According to PET-MAD-S 1.6 (machine-learned potential), the (100) surface of Y2Pt6Si (C2/m) (9.3 Å film) has a surface energy of 1.61 J/m².
According to PBEsol, cubic HfIrCoIn (F-43m) has a lattice constant a of 6.332 Å, a density of 14.25 g/cm³, a mean distance to the nearest neighbour of 2.742 Å and a shortest distance between two atoms of 2.742 Å.
At the r2SCAN+rVV10 level, a substitutional Sb impurity at the Cr site (SbCr) (next to 5 Cr and 7 Ga) in monoclinic Cr3Ga4 (C2/m) (1 in 18) (remark: doubtful: it includes the strain energy of another functional's geometry) shows a substitution energy of 1.10 eV.
At the rMS-RPBEl level, the (010) surface of Ti3VO8 (Immm) (9.7 Å film) shows an ionization energy of 5.94 eV.
At the PET-OMat-S (machine-learned potential) level, monoclinic Co2PdNi3 (C2/m) shows a shear modulus (Hill average) of 83.06 GPa, a Young's modulus (Hill average) of 213.0 GPa, a Poisson's ratio (Hill average) of 0.282, a longitudinal speed of sound in a polycrystal of 5.357 km/s, a transverse speed of sound in a polycrystal of 2.952 km/s and an elastic Debye temperature of 432.4 K.
At the HISS level, the orthorhombic K2AgVSe4(100) surface (Fddd) (4.4 Å film) shows an ionization energy of 5.40 eV.
At the r²SCAN level, BaCaSn (Pnma) shows a volume of 38.1 Å³ per atom.
According to LDA, a free-standing 2D crystal of hexagonal ordered GaTe0.5Se0.5 (P6_3mc) (3 layers) (remark: doubtful) has an electron affinity of 5.17 eV.
At the SevenNet-0+D3(BJ) (machine-learned potential) level, triclinic Ba4Sn3GeO12 (P1) (remark: doubtful: the cell and its end members may not have kept one structure) shows an energy of mixing from BaGeO3 and BaSnO3 in the P212121 structure of 13.10 meV/atom.
At the OFR2 level, a substitutional Ru impurity at the Nb site (RuNb) in tetragonal Nb4O5 (P4_2/nmc) (1 in 16) shows a density of states within about 0.4 eV of the Fermi level of 0.286 states/eV per atom.
At the PBEsol level, a substitutional Al impurity at the W site (AlW) (site 2 of 2) in monoclinic WO3 (P2_1/c) (1 in 8) (remark: doubtful) shows a largest spin moment on one atom of 0.772 μB.
At the LDA level, the (001) surface of TaV2Si6 (C222) (19.2 Å film) (remark: doubtful: it includes the strain energy of another functional's geometry) shows a surface energy of 2.51 J/m².
According to r²SCAN, the (11-20) surface of BaAuSn (P-6m2) (4.9 Å film) has a computed band gap of 0.00 eV.
At the r²SCAN level, the neutral Sr vacancy (VSr) in tetragonal SrAgIn2Sn (I4mm) (25-atom cell) shows a density of states within about 0.4 eV of the Fermi level of 0.298 states/eV per atom.
According to PBEsol, the tetragonal Ni4AgAl5(110) surface (P4/mmm) (4.1 Å film) (remark: doubtful) has a density of states within about 0.2 eV of the Fermi level of 0.558 states/eV per atom.
At the r²SCAN level, a substitutional Bi impurity at the S site (BiS) (site 2 of 3) in orthorhombic ordered Hg0.25Zn0.75S (Pmn2_1) (1 in 16) shows a net spin moment of the cell of 1 μB and a largest spin moment on one atom of 0.234 μB.